DFT results

P in place of one Al atom 1.1 Å below the Al-terminated Al3Ta(110) surface | BEEF-vdW on rescaled rev-vdW-DF2 geometries (remark: the same calculation in rev-vdW-DF2 missed its lab check on pure metals) | substitution energy (P taken from gaseous PH3 minus 3/2 H2, Al returned to solid Al): 0.28 eV | segregation energy (from the like site 4.0 Å deep, negative if this site is favored): -0.10 eV
carbon interstitial in an amorphous HfO2 capacitor stack with Ru(0001) electrodes, interface #1, 1.0 Å from the electrode's outermost atomic layer, 10.5×10¹³/cm² | DFT (PBEsol) (remark: one site in one model) | number of Bader electrons that the electrode gains from the defect: -0.65 | Bader charge of the C atom: -0.76 e
the aqueous reaction CH3C(O)OOH + SiHF(SiH3)2 → CH3COOH + SiF(OH)(SiH3)2, undissociated molecules at 1 mol/L in pure water, no explicit solvent | r²SCAN-D4/SMD//B3LYP-D4 (remark: checked against only a few measurements) | Gibbs energy of reaction at 25 °C: -422.7 kJ/mol
(100) surface of HfF4, reaction Hf(CH3)3* + F* → Hf vacancy + HfF(CH3)3(g) at a top Hf atom (originally bonded to 6 F), 1.52 nm^2 surface supercell | r²SCAN+rVV10 (remark: not checked against measurements) | desorption energy of the etch product: 2.77 eV
rutile MgF2 (space group P42/mnm), N on F's site | hybrid DFT (HSE06) | distance from the N atom to its nearest neighbour, Mg (charge -1): 1.94 Å | displacement of the N atom from the lattice site (charge -1): 0.06 Å | distance from the N atom to its nearest neighbour, Mg (charge -2): 1.93 Å | displacement of the N atom from the lattice site (charge -2): 0.56 Å
rutile TiO2/ZrO2 (100) superlattice, 1 and 1 cation planes in turn, stress-free, space group Cmc21, the ideal rutile cell's axes, single domain at 0 K and fixed strain | DFT (LDA) (remark: the same calculation in r2SCAN+rVV10 missed its lab check; the cell is polar, so this may be a frozen ferroelectric's response; undoped rutile TiO2 comes out much too soft) | mean static permittivity: 42.1 | static permittivity normal to the layers: 41.0 | static permittivity along a: 41.0 | static permittivity along b: 41.0 | static permittivity along c: 44.2
amorphous indium gallium oxide with an atomic In:Ga ratio of 2:1, Ga atom (bonded to 4 O; to 5 O without the defect; 2.07 Å from the defect) at an O vacancy (charge +2; the missing O was bonded to 3 In and 1 Ga; nearest metals Ga at 2.1 Å, In at 2.4 Å, In at 2.6 Å, Ga at 3.2 Å and In at 3.3 Å) | DFT (r2SCAN) (remark: such values missed their lab check; a learned potential made the glass) | quadrupole coupling C_Q of ⁷¹Ga: -12.5 MHz | field-gradient asymmetry η: 0.34
reaction 3 Ni(CH2CHCH2)Cp(g) + 1/2 [AlCl3]2(g) + 9/10 H2(g) → Ni3Al(s) + 24/5 CpH(g) + 3 HCl(g) | rev-vdW-DF2 (remark: this method missed its lab check, putting depositions too far uphill) | electronic reaction energy: 1.26 eV | reaction free energy with each gas at 1 bar (200 °C): -1.20 eV | reaction free energy with each gas at 1 bar (300 °C): -1.67 eV | reaction free energy with each gas at 1 bar (400 °C): -2.12 eV